With DFT-r2SCAN, we obtain for oxygen vacancy with incorporated fluorine near the interface between amorphous Al₂O₃ and the amorphous SiO₂ beneath it (5.2 Å into the amorphous Al2O3 from interface 1) (remark: one site in one model; the glass itself may hold the carrier; includes a wider rearrangement of the stack; the same calculation in HSE06 missed its lab check) a Fermi level above the amorphous Al₂O₃ VBM at which charge states +1 and -1 have equal formation energy of 4.27 eV.
With LAK on r2SCAN geometries, we obtain for an O atom (bonded to 1 Ga and 2 Zn; 3.51 Å from the defect) at an O vacancy with one H 4.0 Å away (charge -1; as H on metal; the missing O was bonded to 1 Ga and 2 Zn; the metals nearest to the vacant site are Zn at 1.4 Å, Zn at 1.7 Å, Ga at 2.1 Å, Ga at 3.1 Å and Zn at 3.2 Å) in amorphous ternary oxide containing gallium and zinc in a mole ratio of 1 to 2 (remark: such values missed their lab check; a learned potential made the glass; metals trap two of the electrons, and in HSE06 such forms are almost never as stable as charge +1) a ¹⁷O NMR quadrupolar coupling parameter C_Q of 4.44 MHz.
With RPBE at r2SCAN's lattice, we obtain for the C–La complex (C_O–La_Zr) in HZO (Pc) (polar orthorhombic phase, Hf and Zr in alternate (001) planes, charge 0, at a 3-fold site of O, C1 symmetry, local vibrational mode: the only one, mainly a stretch of O-C) (remark: its lab check passed, but had no case like this) a harmonic vibrational frequency of 923 1/cm.
Calculations on N on Se's site next to Nb on W's site in 2H-WSe2 (P63/mmc) (2H polytype, at the measured lattice, charge 0, atom: W with 1 N at 1.99 Å and 5 Se at 2.53 to 2.55 Å, 2.0 Å from the defect) with DFT-r2SCAN yield a ground-state q_Bader(W) of 1.31 e and a change in W Bader charge relative to the perfect crystal of 0.21 e.
Calculations on an unsupported nanowire of diameter 0.98 nm with its axis along [001], made of Cu₃Al (Pmmn) (with the a axis shorter than b, 28 atoms per repeat, as Al7Cu21, 300 K, current along the wire) with PBEsol on rescaled r2SCAN geometries (remark: not checked against measurements) yield a ballistic conductance G_b of 5.21 G₀, a ballistic conductance per unit cross-sectional area of 0.538 ×10¹⁵ S/m², a (G_bal/A)/(G_bal/A)_bulk of 0.562 and a σ/σ_bulk (same constant τ) of 0.384.
Calculations on the reaction Si2Cl6* → SiCl2SiCl3* + Cl* on Si-terminated TaSi2(10-12) precovered with 11.8 Si per nm² (1.53 nm² cell) with harmonic transition-state theory on RPBE//rev-vdW-DF2 (remark: may be too fast, as any rise to the separated fragments isn't counted; the reactant is unbound in this method, so this means little) yield a log10 of the forward rate constant in s⁻¹ at 200 °C of 1.0, a log10 of the forward rate constant in s⁻¹ at 300 °C of 3.0 and a log10 of the forward rate constant in s⁻¹ at 400 °C of 4.3.
Calculations on Be-doped GaP (F-43m, 7.7×10²⁰ cm⁻³, 3.12% of Ga sites substituted) (periodic array of neutral dopants, at the undoped r2SCAN lattice, no spin-orbit coupling) with LAK on r2SCAN geometries (remark: not checked against measurements) yield a ratio of doped to pristine band group velocity at the Fermi level, with supercell folding corrected for of 0.99, a Bloch character of the unfolded band at the Fermi energy of 99 %, a projection of the band onto Be atoms at the Fermi surface of 0.8 % and a replaced-atom character of the undoped band at the Fermi surface of 0.8 %.
With rev-vdW-DF2, we obtain for Sn_3 cluster on the clean GaAs(110) surface (lowest form found, unreacted with the surface) (remark: the same calculation in r2SCAN+rVV10 missed its lab check; the flat form isn't level) an energy gain per atom on clustering of isolated adatoms (positive if clustering is favorable) of 0.23 eV and a detachment energy of one atom to an isolated adatom of 0.34 eV.
Calculations on an O atom (bonded to 4 In; 2.96 Å from the defect) at an O vacancy holding one H (charge +1; as H on metal; the missing O was bonded to 1 In and 2 Ga; nearest metals Ga at 1.8 Å, In at 1.9 Å, Ga at 2.8 Å, Ga at 3.3 Å and Ga at 3.4 Å) in non-crystalline In–Ga–Zn oxide with [In]:[Ga]:[Zn] = 2:3:1 with DFT-r2SCAN (remark: not checked against measurements; a learned potential made the glass; without the cell's charged background, about 0.2 eV higher per unit of positive charge; with the core hole its sign may differ) yield an initial-state O 1s core-level shift (CLS) from the mean O binding energy in the defect-free film of 0.14 eV and an initial-state O 1s core-level shift (CLS) from the same atom's binding energy in the pristine structure of 0.08 eV.
Calculations on Si in an interstitial position (Siᵢ) in boron nitride (F4̄3m) (charge +2, no free-carrier scattering, 1e20 defects/cm³) with PBEsol (partly with r2SCAN force constants) + T-matrix and Boltzmann transport (remark: the same calculation in r2SCAN missed its lab check on dopants that give free carriers; the defect's scattering is probably a little low; from a small supercell, whose images affect the defect strongly) yield a k_L (T = 200 K) of 324 W/m-K, a k_L (T = 400 K) of 212 W/m-K and a k_L (T = 600 K) of 192 W/m-K.
With DFT-r2SCAN, we obtain for the tetragonal (P42/nmc) phase of Hf₀.₅Zr₀.₅O₂ doped with Ca on 6.25% of cation sites, with 3.12% of the O sites vacant for charge compensation (clamped to the polar phase's (001) plane at -2% biaxial strain, in its own lowest orientation, one quasi-random Hf15Zr15Ca2O62 cell) (remark: the same calculation in r2SCAN+rVV10 missed its lab check; the tetragonal cell is distorted, and is tetragonal only on average) a ΔE relative to the polar Pca2_1 film of -17.8 meV per formula unit.
Calculations on an O atom (bonded to 1 In and 3 Zn; 3.07 Å from the defect) at an O vacancy holding one H (charge -1; as H on metal; the missing O was bonded to 1 In and 3 Zn; nearest metals Zn at 1.9 Å, Zn at 2.1 Å, Zn at 2.1 Å, In at 2.2 Å and Zn at 3.1 Å) in amorphous ternary oxide containing indium and zinc in a mole ratio of 1 to 3 with DFT-r2SCAN (remark: such values missed their lab check; a learned potential made the glass; it may ionize in a larger cell; metals trap two of the electrons, and in HSE06 such forms are almost never as stable as charge +1) yield a ¹⁷O NMR quadrupolar coupling parameter C_Q of 3.99 MHz and an asymmetry parameter η of the electric field gradient tensor of 0.28.
Calculations on the reaction Si-O + NH3 → Si-NH2 + H-O of one molecule with one Si-O bond in densified a-SiO₂ (at one 1.61 Å bond picked as typical, with the attacked Si bonded to 4 O, and the leaving O to 2 Si at an angle of 148° to the bond, with the molecule beside it, before it reacts) with r2SCAN+rVV10 (remark: the glass is a bond-switching model) yield an attacked-Si Bader charge of 3.28 e, a partial charge (Bader) on the leaving O of -1.64 e, a Bader charge of the molecule-derived N of -1.20 e and a q_Bader(transferred H) of 0.40 e.
Calculations on the reaction RhCp(CO)2(g) + 11/12 O3(g) → Rh(s) + 3/4 CpH(g) + 5/4 CO2(g) + 2 CO(g) + 1/4 H2O(g) with ωB97M(2) with measured sublimation enthalpies (remark: the same calculation in ωB97M-V missed its lab check) yield a ΔH_rxn(298 K) of -6.65 eV.
Calculations on a Zn atom (bonded to 4 O; 3.23 Å from the defect) at interstitial H (charge -1; as a hydroxyl; nearest metals Ga at 2.4 Å, Ga at 2.6 Å, Ga at 2.6 Å, Zn at 2.7 Å and Zn at 2.8 Å) in non-crystalline In–Ga–Zn oxide with [In]:[Ga]:[Zn] = 1:1:4 with LAK on r2SCAN geometries (remark: such values missed their lab check; a learned potential made the glass; it may ionize in a larger cell; metals trap two of the electrons, and in HSE06 such forms are almost never as stable as charge +1; includes a lasting rearrangement of the glass) yield a ⁶⁷Zn quadrupole coupling constant (C_Q) of -8.6 MHz.
With DFT-HSE06, we obtain for tetragonal (P42/nmc) Hf0.75Zr0.25O2 with Ca on 6.25% of the cation sites and compensating vacancies on 3.12% of the O sites (stress-free, one quasi-random Hf23Zr7Ca2O62 cell) (remark: not checked against measurements; the tetragonal cell is distorted, and is tetragonal only on average) a mean optical dielectric constant of 4.39.